Simulation summary

Task: estimate the LDA on r2SCAN+rVV10 geometries result for a free-standing (001) film of 6 cation layers cut from monoclinic (P21/c) Hf0.5Zr0.5O2 (Hf and Zr in alternate planes, with 3 H2O taken up on each face per 27 Å² cell) (remark: not checked against measurements; some molecules are loosely bound and turn easily; sensitive to the arrangement of H).
Answer: abs. face-to-face vacuum-level offset 1.18 eV

Task: estimate the r2SCAN on r2SCAN+rVV10 geometries result for a free-standing SnO2(100) thin film (rutile, P42/mnm, 6 cation layers) (2×1 cell, with 3 HF taken up on each face per 30 Å² cell) (remark: not checked against measurements; some molecules are loosely bound and turn easily; sensitive to the arrangement of H).
Answer: abs. face-to-face vacuum-level offset 0.00 eV

Task: estimate the LDA on r2SCAN+rVV10 geometries result for a free-standing (111) slab of cubic (Fm-3m) ZrO2 with 5 cation layers (with 1 HF taken up on each face per 45 Å² cell) (remark: not checked against measurements; the film left that phase as it relaxed, and what it became depends on the search; sensitive to the arrangement of H).
Answer: abs. face-to-face vacuum-level offset 0.00 eV

Task: estimate the PBEsol on r2SCAN+rVV10 geometries result for a free-standing (-111) film of 6 cation layers cut from monoclinic (P21/c) HfO2 (with 2 H2O taken up on each face per 44 Å² cell) (remark: not checked against measurements; sensitive to the arrangement of H).
Answer: abs. face-to-face vacuum-level offset 0.00 eV